Simulation summary

The reaction As (adatom) + Si (top layer) → As (top layer) + Si (adatom) (an adatom's exchange into the top layer) on clean Si₀.₇₅Ge₀.₂₅(001)-(2×1) with ain-plane = a_Si (ε = −1.0%) (A = 2.36 nm² per surface cell) was studied in HSE06-D3(BJ)//r2SCAN+rVV10 (remark: not checked against measurements; a bare dimer is flat rather than buckled in some state; one random arrangement of the alloy), where its ΔE_rxn equals 0.30 eV and its reaction energy to the product, at the best site found equals -0.30 eV.
the reaction Ti(NH)F* → TiNF* + H* on N/Ti-terminated TiN(100) was studied in RPBE//rev-vdW-DF2 (remark: this method puts whole depositions too far uphill), where its ΔrE for separately adsorbed species equals 0.98 eV.
Al(CH₃CH(CH₂)CH₃)* + H* → Al* + CH₃CH(CH₃)CH₃* on Al/Ni-terminated NiAl(110) was studied in optB88-vdW//rev-vdW-DF2 (remark: this method puts whole depositions too far uphill), where its ΔrE for separately adsorbed species equals 0.45 eV.
AlH(CH₃)₂I(ads) → Al(CH₃)₂I(ads) + H(ads) on Al-terminated Al₃Ti(110) was studied in RPBE//rev-vdW-DF2 (remark: this method puts whole depositions too far uphill; a bond is so stretched that an adsorbate may be little more than its pieces; an adsorbate has partly split), where its ΔrE for separately adsorbed species equals 0.07 eV.
The reaction N-H* + MoO2Cl2 → N-MoO2Cl* + HCl at a full inhibitor layer of CF3C2H4SH (bound by CF3C2H4SH + NH2* → C3H4SF3* + NH3; 3.4 per nm²), less one molecule per cell, on a-Si₃N₄ with 4.3 NH₂/nm² and 4.3 NH/nm² (A = 1.16 nm² per cell) was studied in HSE06-D3(BJ)//r2SCAN+rVV10 (remark: not checked against measurements; its edge-sharing tetrahedra may be unusually reactive; one patch of a glass that a learned potential made; the reference layer relaxed to a lower form; the slab has a lower form), where its energy change of reaction from isolated reactants to adsorbed products equals -0.19 eV and its reaction energy from the separated reactants to the separated products equals 0.27 eV.
the reaction CH3N(C)CHCN(CH2)CH3* + O* → CH3N(C)CHCN(CH)CH3* + OH* on Co(0001) was studied in RPBE//rev-vdW-DF2 (remark: not checked against measurements), where its ΔrE for separately adsorbed species equals -0.02 eV.
Within rev-vdW-DF2//r2SCAN+rVV10, the reaction Ru(PhEt)(Et-chd) → Ru(PhEt)* + Et-chd (Ru(PhEt)(Et-chd) = (1-ethyl-1,4-cyclohexadiene)(ethylbenzene)ruthenium) at a full inhibitor layer of trimethoxy(propyl)silane (bound by Si(nPr)(OMe)3 + H* → SiC5H13O2* + CH4O; 2.8 per nm²), less one molecule per cell, on amorphous SiO2 with 4.1 OH per nm² (1.45 nm² cell) (remark: not checked against measurements; one patch of a glass that a learned potential made; the slab has a lower form) is found to have a reaction energy from the separated reactants to the separated products of 2.82 eV.
Within r2SCAN+rVV10//rev-vdW-DF2, the reaction cyclo[CH2CH2CHCHCH]* → CpH* + H* on Mo/N-terminated β-Mo2N(001) (remark: not checked against measurements) is found to have a ΔrE for separately adsorbed species of -0.32 eV.
the CH₃NC_ads → CH₂NC_ads + H_ads step on the Ru/Si-terminated surface of CsCl-type RuSi(110) was studied in r2SCAN+rVV10//rev-vdW-DF2 (remark: not checked against measurements), where its ΔrE for separately adsorbed species equals 0.79 eV.
Ir(C₂H₅)F₅(ads) → Ir(C₂H₄)F₅(ads) + H(ads) on IrAl(110) with mixed Al/Ir termination was studied in r2SCAN+rVV10//rev-vdW-DF2 (remark: this method puts whole depositions too far uphill), where its ΔrE for separately adsorbed species equals -0.61 eV.
Within optB88-vdW//rev-vdW-DF2, CHNH₂(ads) → CHNH(ads) + H(ads) on Si-terminated Mo₃Si(110) (remark: not checked against measurements) is found to have a ΔrE for separately adsorbed species of 0.41 eV.
Within rev-vdW-DF2, conversion of the ring species cyclo[C(CH₂CH₃)CH₂CH₂CH₂CH₂CH]* to cyclo[C(CH₂CH₃)CH₂CH₂CH₂CHCH]* with release of H* onto Mo(321) (remark: not checked against measurements) is found to have a ΔrE for separately adsorbed species of -0.83 eV.
the reaction Al(acac)(CH3)* → Al(CH3)* + acac* on Rh(211) (acac: acetylacetonate) was studied in rev-vdW-DF2 (remark: this method puts whole depositions too far uphill), where its ΔrE for separately adsorbed species equals 0.47 eV.
Within rev-vdW-DF2, breakdown of CCHC(CC)CHCHCC* into CCHCCHCHCC* and C2* on an Ru(0001) surface carrying a preadsorbed O layer of 7.9 atoms per nm² (in-plane cell area 1.02 nm²) (remark: not checked against measurements; the layer rearranges into a higher form than its reference, and a lower one may exist) is found to have a ΔrE for separately adsorbed species of 0.74 eV.
Within r2SCAN+rVV10//rev-vdW-DF2, the reaction Al(Me-amd)* → Al* + Me-amd* on Al-terminated θ-CuAl2(001) precovered with 8.2 N per nm² (1.46 nm² cell, Me-amd: N,N'-dimethylacetamidinate) (remark: this method puts whole depositions too far uphill; the surface itself rearranges; the layer rearranges into a higher form than its reference, and a lower one may exist; an adsorbed atom has sunk below the surface; the search may have missed a lower arrangement of the layer; may include a further rebuilding of the surface) is found to have a ΔrE for separately adsorbed species of -0.41 eV.
the surface reaction Sc(CH₃C(CH₂)CH₃)I2(ads) → ScI₂(ads) + CH₃C(CH₂)CH₃(ads) on Al₃Sc(111) with mixed Al/Sc termination was studied in RPBE//rev-vdW-DF2 (remark: this method puts whole depositions too far uphill), where its ΔrE for separately adsorbed species equals 0.30 eV.
Al(CH₃)F(ads) → AlF(ads) + CH₃(ads) on mixed-terminated (Al/Rh) RhAl(110) was studied in r2SCAN+rVV10//rev-vdW-DF2 (remark: this method puts whole depositions too far uphill), where its ΔrE for separately adsorbed species equals 0.07 eV.
the reaction Ir(acac)2* + O* → Ir(CH3C(O)CC(CH3)O)(acac)* + OH* on Ir(111) (acac: acetylacetonate) was studied in RPBE//rev-vdW-DF2 (remark: this method puts whole depositions too far uphill), where its ΔrE for separately adsorbed species equals -0.36 eV.
Within r2SCAN+rVV10//rev-vdW-DF2, the reaction C2H2* → CHC* + H* on Si-terminated MnP-type RhSi(011) (axes b < a < c) (remark: not checked against measurements) is found to have a ΔrE for separately adsorbed species of 0.68 eV.
Within r2SCAN+rVV10//rev-vdW-DF2, the reaction MoF* → Mo* + F* on Si-terminated Mo5Si3(110) (remark: this method puts whole depositions too far uphill) is found to have a ΔrE for separately adsorbed species of 0.84 eV.
Within optB88-vdW//rev-vdW-DF2, F atom transfer from adsorbed WF₆ to the Si-terminated (112) surface of tetragonal WSi₂, leaving WF₅* (remark: this method puts whole depositions too far uphill) is found to have a ΔrE for separately adsorbed species of -1.22 eV.
SiCH₃* + H* → CH₄* + Si* on CoSi (100), mixed Co–Si terminated surface was studied in rev-vdW-DF2 (remark: not checked against measurements), where its ΔrE for separately adsorbed species equals 0.03 eV.
Within rev-vdW-DF2//r2SCAN+rVV10, the reaction Mo(NtBu)2(NMe2)2 → Mo(NtBu)2(NMe2)* + NMe2* (Mo(NtBu)2(NMe2)2 = bis(tert-butylimido)bis(dimethylamido)molybdenum) at a full inhibitor layer of bis(dimethylamino)dimethylsilane (bound by SiMe2(NMe2)2 → SiC4H12N* + C2H6N*; 1.3 per nm²) on W(110) (clean surface) (A = 1.48 nm² per cell) (remark: not checked against measurements; a product has no bond to the surface, and might desorb; the inhibitors move aside, over an unknown barrier) is found to have an energy change of reaction from isolated reactants to adsorbed products of 0.48 eV.
the reaction CH3CCH2* → CH2CCH2* + H* on Ni-terminated δ-Ni2Si(100) (axes b < a < c) was studied in rev-vdW-DF2 (remark: not checked against measurements), where its ΔrE for separately adsorbed species equals 0.36 eV.
Within r2SCAN+rVV10//rev-vdW-DF2, SiHCl₂* dissociation into SiHCl* and Cl* on the Si-terminated C49-TiSi₂(021) surface (a < c < b) (remark: not checked against measurements) is found to have a ΔrE for separately adsorbed species of -0.54 eV.
the reaction AlHCl* → AlCl* + H* on Al-terminated RuAl(100) was studied in optB88-vdW//rev-vdW-DF2 (remark: this method puts whole depositions too far uphill), where its ΔrE for separately adsorbed species equals 0.57 eV.
The reaction Si-H* + Hf(MeCp)2Me(OMe) → Si-Hf(MeCp)2(OMe)* + CH4 (Hf(MeCp)2Me(OMe) = methoxo(methyl)bis(methylcyclopentadienyl)hafnium) on H-capped silicon (100)-(2×1) surface, one H on each atom of the dimers (A = 1.18 nm² per cell) was studied in optB88-vdW//r2SCAN+rVV10 (remark: not checked against measurements), where its reaction energy from the separated reactants to the separated products equals -1.21 eV.
Within rev-vdW-DF2, H₂* + F* → HF* + H* on an Si-terminated tetragonal-phase MoSi₂(112) slab (remark: not checked against measurements) is found to have a ΔrE for separately adsorbed species of 1.00 eV.
Within rev-vdW-DF2 on r2SCAN+rVV10 geometries, the reaction Ge-S + HF → Ge-F + H-S of one molecule with one Ge-S bond in GeS₂ (amorphous) (for one 2.25 Å Ge–S bond chosen for its low-energy transition state, attacked Ge coordinated by 4 S, leaving S by 2 Ge, Ge–S–Ge angle 104°) (remark: the same calculation in r2SCAN+rVV10 missed its lab check on reaction energies; a learned potential made the glass; other bonds change too; includes a lasting rearrangement of the glass) is found to have an overall reaction energy from the free gas molecule and guest-free glass to the product (negative if downhill) of -0.45 eV.
Within r2SCAN+rVV10//rev-vdW-DF2, the reaction AlHBr* → AlBr* + H* on Al-terminated γ-TiAl(110) (remark: this method puts whole depositions too far uphill; the slab's lower magnetic state isn't used) is found to have a ΔrE for separately adsorbed species of -0.55 eV.
The reaction H* + H* → H2(g) (recombinative desorption) at facing atoms of two dimer rows (Si-H and Ge-H) on otherwise clean Si(001)-2×1 (2.36 nm² cell) was studied in HSE06-D3(BJ)//r2SCAN+rVV10 (remark: not checked against measurements; a bare dimer is flat rather than buckled in some state; a state with two lone dangling bonds may have a lower, spin-polarized form), where its reaction energy to the separated products equals 1.37 eV.
Within rev-vdW-DF2, SiI* dissociation to I* and Si* on Si-terminated PtSi(011) (indexed with b < a < c) (remark: not checked against measurements) is found to have a ΔrE for separately adsorbed species of -0.24 eV.